Sb6STe8, sheet by AM05 -> electron affinity 4.33 eV
MoS₂, two-dimensional structure, isotropic in-plane strain of +4% by DFT (PBE) -> electron affinity 4.86 eV
ordered PtSe₀.₇₅S₀.₇₅Te₀.₅, two-dimensional structure by DFT (PBE) (remark: doubtful) -> electron affinity 4.60 eV
Sc2SeTe2, sheet, +3% uniaxial strain in its plane, at right angles to a shortest lattice vector, other dimensions held by optB88-vdW (remark: doubtful) -> electron affinity 4.42 eV
PbCdO₂, two-dimensional structure, isotropic in-plane strain of +1% by DFT (PBEsol) (remark: doubtful) -> electron affinity 2.45 eV
CuMgCl₄, two-dimensional structure by PBE+D3 -> electron affinity 5.97 eV
MoO₃, two-dimensional structure, isotropic in-plane strain of -0.8% by TPSS -> electron affinity 6.67 eV
InSe, two-dimensional structure, isotropic in-plane strain of -0.75% by HSE06@PBE -> electron affinity 4.27 eV
SnSe, two-dimensional structure, isotropic in-plane strain of -1% by r2SCAN meta-GGA (remark: doubtful: it relaxed to a cell whose proportions differ from the given one's by over 8%) -> electron affinity 3.27 eV
Ga2SeS, sheet, +1% biaxial strain in its plane by HSE06@PBE -> electron affinity 3.79 eV
MoSSe, two-dimensional structure by revPBE -> electron affinity 4.01 eV
Sb₄Ga₂Se₆Te₃, two-dimensional structure, isotropic in-plane strain of +2% by PBE+D3 (remark: doubtful) -> electron affinity 4.41 eV
NbNaCl₆, two-dimensional structure, isotropic in-plane strain of -3% by r²SCAN+D3(BJ)-ATM -> electron affinity 5.32 eV
NbInS₄, two-dimensional structure by HSEsol -> electron affinity 5.97 eV
HfS₂, two-dimensional structure, uniaxial strain of +1% parallel to the shortest primitive vector by DFT (PBEsol) -> electron affinity 5.25 eV
ordered W₀.₅Mo₀.₅S₂, two-dimensional structure, -0.75% in-plane uniaxial strain perpendicular to the shortest lattice vector by DFT-LDA -> electron affinity 4.38 eV